Computed values

palladium diphosphide in C2/c
functional: r²SCAN
Pd 4d electron count per atom (filled states): 9.1
occupied Pd 4d band centre relative to the VBM: -3.44 eV
P 3p electron count per atom (filled states): 3.4
occupied P 3p band centre relative to the VBM: -4.29 eV

ScHf2InC in P4/mmm
functional: r²SCAN
In 5p electron count per atom (filled states): 2.6
In 5p-band center vs. EF (occupied states): -2.57 eV
C 2p electron count per atom (filled states): 3.4
C 2p-band center vs. EF (occupied states): -3.64 eV

SnIn₂Br₆ in R3
functional: r²SCAN+rVV10
In 5s electron count per atom (filled states): 1.4
occupied In 5s band centre relative to the VBM: -3.16 eV
In 5p electron count per atom (filled states): 1.2
Sn 5s electron count per atom (filled states): 1.9
occupied Sn 5s band centre relative to the VBM: -5.15 eV
Sn 5p electron count per atom (filled states): 1.4

C18H14BrNO2 in P-1
functional: r²SCAN+rVV10
C 2p electron count per atom (filled states): 2.7
occupied C 2p band centre relative to the VBM: -5.46 eV
H 1s electron count per atom (filled states): 0.7
occupied H 1s band centre relative to the VBM: -6.32 eV
O 2p electron count per atom (filled states): 4.0
occupied O 2p band centre relative to the VBM: -5.85 eV

ScNbB3 in Cmcm
functional: r²SCAN
Sc 3d electron count per atom (filled states): 1.9
Sc 3d-band center vs. EF (occupied states): -2.71 eV
Nb 4d electron count per atom (filled states): 4.0
Nb 4d-band center vs. EF (occupied states): -2.65 eV
B 2p electron count per atom (filled states): 2.5
B 2p-band center vs. EF (occupied states): -3.79 eV

KLa2OsO6 in P21/c
functional: r²SCAN
Os 5d electron count per atom (filled states): 5.2
occupied Os 5d band centre relative to the VBM: -4.18 eV
O 2p electron count per atom (filled states): 4.8
occupied O 2p band centre relative to the VBM: -3.20 eV

GaCrMoC in P-6m2
functional: r²SCAN
Mo 4d electron count per atom (filled states): 5.1
Mo 4d-band center vs. EF (occupied states): -3.45 eV
Cr 3d electron count per atom (filled states): 5.0
Cr 3d-band center vs. EF (occupied states): -2.55 eV
Ga 4s electron count per atom (filled states): 1.1
Ga 4s-band center vs. EF (occupied states): -6.73 eV

MnCr2RuO8 in Cmmm
functional: r²SCAN+U
O 2p electron count per atom (filled states): 4.9
O 2p-band center vs. EF (occupied states): -3.97 eV

In₃Rh₄Nb in I4/mmm
functional: r²SCAN
In 5p electron count per atom (filled states): 2.1
In 5p-band center vs. EF (occupied states): -4.10 eV

CePbTlBr₆ in P-31c
functional: r²SCAN+U
Ce 5d electron count per atom (filled states): 1.6
Ce 4f electron count per atom (filled states): 1.2
occupied Ce 4f band centre relative to the VBM: -0.12 eV
Br 4p electron count per atom (filled states): 5.4
occupied Br 4p band centre relative to the VBM: -2.27 eV

Na5P3O10·6H2O in P-1
functional: r²SCAN+rVV10
H 1s electron count per atom (filled states): 0.4
occupied H 1s band centre relative to the VBM: -6.69 eV
P 3p electron count per atom (filled states): 1.1
occupied P 3p band centre relative to the VBM: -5.07 eV
O 2p electron count per atom (filled states): 5.1
occupied O 2p band centre relative to the VBM: -2.96 eV

Al₆CoGe₂ in P-62m
functional: r²SCAN
Ge 4p electron count per atom (filled states): 3.1
Ge 4p-band center vs. EF (occupied states): -3.80 eV